DFT results

| Compound | Symmetry | Method | Bulk modulus [GPa] |
|---|---|---|---|
| intermetallic Rh2PtCu3 | Amm2 | DFT-HSE06 | 193 |
| platinum boride (Pt3B) | P6_322 | PET-OMAD-S (machine-learned potential) | 241 |
| copper hafnium phosphide (Cu2HfP2) | P-3m1 | DFT-PBEsol | 149 |
| LiGeNO | Pmmn | MACE-MPA-0+D3(BJ) (machine-learned potential) | 142 |
| Rb2Na2Mg3ZnAs4 | Fmm2 | DFT-PBEsol | 23 |
| BaSI | Immm | PET-MAD-S 1.6 (machine-learned potential) | 18 |
| intermetallic Zr4TiGa | P4/mmm | DFT-PBEsol | 106 |
| MgPb2SSe2 | P-3m1 | DFT-PBEsol | 60 |
| Zr3VP4 | P3m1 | DFT-r2SCAN | 145 |
| intermetallic Hf2RuPd | P4/mmm | DFT-PBEsol | 186 |
| Sc6Al2CN | Fm-3m | PET-OMAD-S (machine-learned potential) | 102 |
| MgBeGe2Sb4 | I-4 | DFT-PBEsol | 50 |
| CdAlPSe | R3m | DFT-PBEsol | 68 |
| CdHgSeTe | I2_12_12_1 | PET-MAD-S 1.6+D3(BJ) (machine-learned potential) | 44 |
| HfTa2Mo | P4/mmm | PET-MAD-S 1.6 (machine-learned potential) | 141 |
| gallium orthoniobate | F-43m | DFT-HSE06 | 97 |
| barium iron carbide (BaFe2C2) | I4/mmm | DFT-HSE06 | 134 |
| ordered Zr2Al0.5Ga0.5 | I422 | DFT-PBEsol | 110 |
| Pt3Pd3GeSi2 | P-62m | DFT-PBEsol | 210 |
| WTiSiGe3 | Cm | DFT-PBEsol | 159 |
| intermetallic Mg2CuAu4 | I4/mmm | DFT-PBEsol | 113 |
| lead tin magnesium telluride (Pb2Sn2MgTe5) | R3m | DFT-PBEsol | 47 |
| intermetallic Zr5Nb3 | P4/mmm | DFT-PBEsol | 114 |
| barium magnesium oxide (Ba3MgO4) | Pm-3m | DFT (LDA) | 92 |
| intermetallic Ru2CoAl3 | P4/mmm | optB88-vdW | 195 |
| magnesium copper tungsten oxide (MgCu2WO6) | R3 | DFT-PBEsol | 148 |
| Mg2Cd2Se3S | P1 | DFT-PBEsol | 48 |
| scandium gold oxide (ScAuO2) | R-3m | DFT-PBEsol | 150 |
| Ga3AlAs3Sb | R3m | PET-OMat-S+D3(BJ) (machine-learned potential) | 62 |
| MgZn2Ge3As6 | C2 | DFT-PBEsol | 64 |
| IrPTe | Pmn2_1 | DFT-PBEsol | 164 |
| Ba2NiSi3 | Pmm2 | DFT-HSE06 | 62 |